DFT results

| Formula | Case | Theory | Remark | Result |
|---|---|---|---|---|
| pseudomorphic Pd/Al(110) | - | r2SCAN+rVV10 | this method missed its lab check on wetting; this method wrongly makes the bulk metal magnetic | per-atom energy of deposited monolayer 1 relative to the unstrained bulk metal (negative if the film wets the substrate) -1.28 eV; energy change per atom on transferring metal from its unstrained bulk to monolayer 2 0.06 eV; energy change per atom on transferring metal from its unstrained bulk to monolayer 3 0.10 eV; change in surface energy on adding the first monolayer, relative to the bulk metal -1.83 J/m² |
| a-InGaZnO (In:Ga:Zn = 3:1:1) | O atom (bonded to 3 In and 1 Ga; 3.62 Å from the defect) at interstitial H (charge -1; as a hydroxyl; nearest metals In at 2.5 Å, Zn at 2.7 Å, In at 2.7 Å, In at 2.8 Å and Zn at 3.1 Å) | DFT (r2SCAN) | such values missed their lab check; a learned potential made the glass; it may ionize in a larger cell; metals trap two of the electrons, and in HSE06 such forms are almost never as stable as charge +1 | ¹⁷O QCC (C_Q) -3.60 MHz; ηQ 0.64 |
| water attack on a Si(OH)3-C(SiH3)3 cluster representing SiC or SiCO with Si–C bond rupture in aqueous medium | direct mechanism in pure water, no adduct, 3 extra explicit H2O | LC-ωPBE-D3(BJ)/SMD//B3LYP-D4 | this method missed its lab check | Gibbs free energy of activation ΔG‡ at 25 °C for the greatest climb from the reactants or any previously reached minimum 135.2 kJ/mol; base-10 logarithm of the per-bond Eyring rate (s⁻¹) in neat water at 25 °C -10.9 |
| Br⁻ production by DEA to gas-phase TaOBr2 with TaOBr as the neutral fragment | - | CCSD(T)//ωB97X-D3(BJ) | not checked against measurements; a ground state's spin is unsure | 0 K thermochemical threshold energy 1.33 eV |